Simulation summary

Q: What does r2SCAN+U give for RuCrCa2O6 (P21/c, No. 14)?
A: The quadrupole coupling size (Cr) is 1.76 MHz, the highest NQR line (Cr) is 0.959 MHz, the field gradient Vzz (Ru) is -1.04 ×10²¹ V/m², the field gradient's asymmetry (Ru) is 0.34, the quadrupole coupling size (Ru) is 11.5 MHz and the highest NQR line (Ru) is 3.38 MHz.

Q: What does HSE give for BiPtRb (C2/m, No. 12)?
A: The computed band gap with spin-orbit coupling is 0.00 eV.

Task: estimate the r2SCAN+U result for InFeAc2O6 (C2/m, No. 12).
Answer: energy of formation -2.83 eV per atom

Task: estimate the r2SCAN+rVV10 result for Bi2InNaRb2 (Ibam, No. 72).
Answer: quadrupole coupling size (Na) 1.35 MHz, highest NQR line (Na) 0.690 MHz, field gradient Vzz (In) 2.75 ×10²¹ V/m², field gradient's asymmetry (In) 0.18, quadrupole coupling size (In) 51.3 MHz and highest NQR line (In) 8.53 MHz

Q: What does r²SCAN give for AlFe8Sc3 (R3m, No. 160)?
A: The plasma frequency is 2.13 eV, the rms Fermi velocity is 2.07 ×10⁵ m/s, the resistivity times mean free path is 24.8 ×10⁻¹⁶ Ω m², the lowest plasma frequency is 1.41 eV, the highest plasma frequency is 2.42 eV and the resistivity times mean free path along best axis is 20.3 ×10⁻¹⁶ Ω m².

Task: estimate the r²SCAN result for Zr5Mg (Cm, No. 8).
Answer: states at the Fermi level per eV per atom of its element (Zr 4d) 0.95

Q: What does r2SCAN+U give for MoTl2LiF6 (Fm-3m, No. 225)?
A: The nearest neighbours (Mo–F) is 2.07 Å, the nearest neighbours (Li–F) is 2.11 Å and the nearest neighbours (Tl–F) is 2.96 Å.

Task: estimate the r2SCAN+U result for V3HfO9 (Cc, No. 9).
Answer: mean Bader basin volume (Hf) 10.1 Å³, mean Bader basin volume (V) 8.1 Å³ and mean Bader basin volume (O) 18.5 Å³

Task: estimate the r²SCAN result for GaZnCuMg3Y3 (P-6, No. 174).
Answer: mean Bader charge (Y) 1.50 e, mean Bader charge (Mg) 1.26 e, mean Bader charge (Cu) -3.16 e, mean Bader charge (Zn) -2.41 e and mean Bader charge (Ga) -2.70 e

Q: What does r²SCAN give for Al3Zn4AgLa2 (P-4m2, No. 115)?
A: The field gradient Vzz (La) is 5.36 ×10²¹ V/m², the field gradient's asymmetry (La) is 0.38, the quadrupole coupling size (La) is 26.7 MHz, the highest NQR line (La) is 5.63 MHz, the field gradient Vzz (Ag) is 0.20 ×10²¹ V/m² and the field gradient's asymmetry (Ag) is 0.00.

Q: What does r²SCAN give for Al3Ga4AgLa2 (P-4m2, No. 115)?
A: The unscreened plasma energy of free electrons is 3.46 eV, the least unscreened plasma energy over polarisations is 2.04 eV, the lowest plasmon is 13.35 eV, the plasmonic quality −ε1/ε2 at 633 nm is 0.04, the sunlight absorbed by an opaque piece is 38 % and the daylight through a 10 nm film is 16 %.

Q: What does r2SCAN+rVV10 give for C8H14I2N2 (Cmce)?
A: The distance to the next valence band is 0.00 eV.